Q: What does GGA-PBE give for a sheet of HfSeO (remark: doubtful)?
A: The ionization potential is 3.71 eV.

Task: estimate the HSE06@PBE result for ordered Cs0.5Rb0.5H (R-3m, No. 166).
Answer: calculated E_gap 3.38 eV